Crystal & Space group & Theory & Result \\
\hline
tetragonal GaScBa & P4/nmm & r²SCAN & EFG V$_{zz}$ (Ba) -0.99 ×10²¹ V/m²; (V$_{xx}$ − V$_{yy}$)/V$_{zz}$ at the Ba site 0.00; magnitude of the Ba quadrupole coupling constant 5.64 MHz; highest NQR transition frequency for Ba 2.82 MHz; EFG V$_{zz}$ (Sc) 2.63 ×10²¹ V/m²; (V$_{xx}$ − V$_{yy}$)/V$_{zz}$ at the Sc site 0.00 \\
monoclinic RuGe$_2$ & C2/m & r²SCAN & EFG V$_{zz}$ (Ru) 8.45 ×10²¹ V/m²; (V$_{xx}$ − V$_{yy}$)/V$_{zz}$ at the Ru site 0.91; magnitude of the Ru quadrupole coupling constant 94.0 MHz; highest NQR transition frequency for Ru 25.2 MHz \\
HfV2Mo & Immm & r²SCAN & EFG V$_{zz}$ (Hf) -11.8 ×10²¹ V/m²; (V$_{xx}$ − V$_{yy}$)/V$_{zz}$ at the Hf site 0.11; magnitude of the Hf quadrupole coupling constant 963 MHz; highest NQR transition frequency for Hf 206 MHz; EFG V$_{zz}$ (V) 0.59 ×10²¹ V/m²; (V$_{xx}$ − V$_{yy}$)/V$_{zz}$ at the V site 0.88 \\
tetragonal CuNiBaSb$_2$ & I$\bar{4}$m2 & r²SCAN & EFG V$_{zz}$ (Sb) 23.0 ×10²¹ V/m²; (V$_{xx}$ − V$_{yy}$)/V$_{zz}$ at the Sb site 0.10; magnitude of the Sb quadrupole coupling constant 302 MHz; highest NQR transition frequency for Sb 90.6 MHz \\
mackinawite (ferrous sulfide) & P4/nmm & r2SCAN+rVV10 & EFG V$_{zz}$ (Fe) 4.33 ×10²¹ V/m²; (V$_{xx}$ − V$_{yy}$)/V$_{zz}$ at the Fe site 0.82; EFG V$_{zz}$ (S) -1.69 ×10²¹ V/m²; (V$_{xx}$ − V$_{yy}$)/V$_{zz}$ at the S site 0.71; magnitude of the S quadrupole coupling constant 2.83 MHz; highest NQR transition frequency for S 1.53 MHz \\
tetragonal Ca$_2$Cs$_3$I$_2$Br$_5$ & I4/mmm & r2SCAN+rVV10 & EFG V$_{zz}$ (Ca) 0.088 ×10²¹ V/m²; (V$_{xx}$ − V$_{yy}$)/V$_{zz}$ at the Ca site 0.00; magnitude of the Ca quadrupole coupling constant 0.087 MHz; highest NQR transition frequency for Ca 0.019 MHz; EFG V$_{zz}$ (I) 6.17 ×10²¹ V/m²; (V$_{xx}$ − V$_{yy}$)/V$_{zz}$ at the I site 0.00 \\
trigonal NbFe$_2$Sr$_3$O$_9$ & P$\bar{3}$m1 & r2SCAN+U & EFG V$_{zz}$ (Fe) -0.32 ×10²¹ V/m²; (V$_{xx}$ − V$_{yy}$)/V$_{zz}$ at the Fe site 0.00; EFG V$_{zz}$ (Nb) -0.97 ×10²¹ V/m²; (V$_{xx}$ − V$_{yy}$)/V$_{zz}$ at the Nb site 0.00; magnitude of the Nb quadrupole coupling constant 7.47 MHz; highest NQR transition frequency for Nb 1.25 MHz \\
orthorhombic Sn$_2$CuNi & Pmma & r²SCAN & EFG V$_{zz}$ (Ni) -2.18 ×10²¹ V/m²; (V$_{xx}$ − V$_{yy}$)/V$_{zz}$ at the Ni site 0.04; magnitude of the Ni quadrupole coupling constant 8.56 MHz; highest NQR transition frequency for Ni 4.28 MHz; EFG V$_{zz}$ (Cu) 3.88 ×10²¹ V/m²; (V$_{xx}$ − V$_{yy}$)/V$_{zz}$ at the Cu site 0.42 \\
monoclinic KC$_4$O$_2$F$_2$ & P2/c & r²SCAN & EFG V$_{zz}$ (K) 1.50 ×10²¹ V/m²; (V$_{xx}$ − V$_{yy}$)/V$_{zz}$ at the K site 0.12; magnitude of the K quadrupole coupling constant 2.18 MHz; highest NQR transition frequency for K 1.09 MHz \\
sillenite ZnBi$_{12}$O$_{20}$ & - & r²SCAN & EFG V$_{zz}$ (Bi) -63.5 ×10²¹ V/m²; (V$_{xx}$ − V$_{yy}$)/V$_{zz}$ at the Bi site 0.18; magnitude of the Bi quadrupole coupling constant 648 MHz; highest NQR transition frequency for Bi 108 MHz; EFG V$_{zz}$ (Zn) 0.00 ×10²¹ V/m² \\
monoclinic Rb$_3$AsCl$_6$ & P2$_1$/c & r2SCAN+rVV10 & EFG V$_{zz}$ (As) 0.81 ×10²¹ V/m²; (V$_{xx}$ − V$_{yy}$)/V$_{zz}$ at the As site 0.24; magnitude of the As quadrupole coupling constant 6.09 MHz; highest NQR transition frequency for As 3.07 MHz \\
rhombohedral Sn$_2$SbAs & R3m & r2SCAN+rVV10 & EFG V$_{zz}$ (Sb) -1.29 ×10²¹ V/m²; (V$_{xx}$ − V$_{yy}$)/V$_{zz}$ at the Sb site 0.00; magnitude of the Sb quadrupole coupling constant 16.9 MHz; highest NQR transition frequency for Sb 5.07 MHz; EFG V$_{zz}$ (As) 1.69 ×10²¹ V/m²; (V$_{xx}$ − V$_{yy}$)/V$_{zz}$ at the As site 0.00 \\